Calculated properties

| crystal | symmetry | theory | θD from elastic constants [K] |
|---|---|---|---|
| BiAlO2S | P4mm | LDA | 393.1 |
| Y2LiSn | P4/mmm, No. 123 | PBEsol | 289.0 |
| InAlBSb3 | P3m1, No. 156 | LDA | 262.7 |
| Ba2CuO3 | Immm, No. 71 | PBEsol | 330.5 |
| LaYTe2F2 | P2/m, No. 10 | PET-MAD-S 1.6 (machine-learned potential) | 222.2 |
| Cu2CdSiSe4 | I-42m | LDA | 266.8 |
| ScAuO2 | R-3m, No. 166 | PBEsol | 323.0 |
| ordered Na0.5Li0.5SnF3 | R3, No. 146 | PBEsol | 174.7 |
| NaIn2BiI6 | R3, No. 146 | HISS | 77.95 |
| Sr2PtSe | R-3m, No. 166 | PBEsol | 211.0 |
| NbNi2Cu | P4/mmm, No. 123 | HSE06 | 328.1 |
| MgB2GeO6 | R-3, No. 148 | LDA | 818.1 |